Simulation summary

Formula	Space group	Case	Functional	Remark	d<sub>min</sub>(Ta–Al) at peak stress (neighbor pairs of the unstrained lattice) [angstrom]	Largest separation of initially neighbouring tantalum and aluminum atoms at the highest stress reached [angstrom]	Minimum Al–Al distance at maximum stress among atoms that are neighbors in the unstrained crystal [angstrom]	Maximum Al-Al distance at maximum stress among pairs that are neighbors at zero strain [angstrom]
TaAl<sub>3</sub> (tantalum trialuminide)	I4/mmm	D022 structure, uniaxial tension along [001] at a constant hydrostatic pressure of 4 GPa, all other stress components relaxed, stress and strain measured from the hydrostatic state	r2SCAN	past the first instability in r2SCAN	2.63	3.22	2.63	3.22